Calculated properties

Crystal & Space group & System & Functional & Remark & Result \\
\hline
B$_3$CaN$_5$PSr$_4$ & Pm & far configuration & DFT-LDA & - & electronic density of states near the Fermi level (within about 0.4 eV) 0.081 states/eV per atom \\
Y2Pt2Bi & P4/mbm & - & SOGGA & doubtful & electronic density of states near the Fermi level (within about 0.4 eV) 0.422 states/eV per atom \\
In$_2$Pt$_3$ & P6$_3$/mmc & substitutional palladium on the platinum site, site fraction 1/24 & r2SCAN meta-GGA & doubtful & electronic density of states near the Fermi level (within about 0.4 eV) 0.207 states/eV per atom \\
TaNi3 & Pm-3n & neutral Ta vacancy, 32-atom cell & optPBE-vdW & - & electronic density of states near the Fermi level (within about 0.4 eV) 0.919 states/eV per atom \\
LaYAl2 & P4/mmm & Ga substituting for Al, 1 in 16 & r²SCAN+SOC & - & electronic density of states near the Fermi level (within about 0.4 eV) 0.457 states/eV per atom \\
Y2Pt2Sn & P4/mbm & Fe substituting for Pt, 1 in 12 & DFT (PBEsol) & doubtful & electronic density of states near the Fermi level (within about 0.4 eV) 0.578 states/eV per atom; net spin magnetic moment per cell 1.915 Bohr magnetons; max. atomic spin moment m$_s$ 2.150 Bohr magnetons \\
AuCu$_2$In & I-4m2 & neutral indium antisite on the gold site, 36-site supercell & r2SCAN meta-GGA & - & electronic density of states near the Fermi level (within about 0.4 eV) 0.248 states/eV per atom \\
D1a Ni$_4$W & - & - & optB88-vdW & - & electronic density of states near the Fermi level (within about 0.4 eV) 0.997 states/eV per atom \\
Ta2NbW5 & Pmm2 & neutral W-on-Ta antisite (12-fold site), 32-atom cell & DFT (PBEsol) & - & electronic density of states near the Fermi level (within about 0.4 eV) 0.756 states/eV per atom \\
Nb$_2$S$_8$TaW & Imm2 & neutral tantalum antisite on the niobium site, 24-site supercell & rVV10 & doubtful: the cells may differ in a second way, such as a distortion that only some of them made, so their differences needn't come from the stated change & electronic density of states near the Fermi level (within about 0.4 eV) 0.568 states/eV per atom \\
Ca2Au3Zn6 & P-62m & - & vdW-DF3-opt1 & doubtful & electronic density of states near the Fermi level (within about 0.4 eV) 0.379 states/eV per atom \\
As$_4$AuLa$_2$Pd$_3$ & P-4m2 & - & optPBE-vdW & - & electronic density of states near the Fermi level (within about 0.4 eV) 0.385 states/eV per atom \\
YHf2Rh3 & P4/mmm & neutral Rh-on-Hf antisite, 24-atom cell & DFT (PBEsol) & - & electronic density of states near the Fermi level (within about 0.4 eV) 0.714 states/eV per atom \\
W & Im-3m & substitutional platinum, site fraction 1/32 & DFT (PBEsol) & - & electronic density of states near the Fermi level (within about 0.4 eV) 0.541 states/eV per atom \\
Pt$_2$Sn$_3$ & P6$_3$/mmc & substitutional scandium on the tin site (10-fold site), 16.7% Sc substitution & TM & - & electronic density of states near the Fermi level (within about 0.4 eV) 0.303 states/eV per atom \\
Fe$_3$PdTi$_4$ & P4/mmm & neutral titanium antisite on the iron site (site 2 of 3), 32-site supercell & r²SCAN+rVV10 & doubtful & electronic density of states near the Fermi level (within about 0.4 eV) 0.739 states/eV per atom; spin polarization near E$_F$ 4.31 %; net spin magnetic moment per cell 7.106 Bohr magnetons; max. atomic spin moment m$_s$ 1.918 Bohr magnetons \\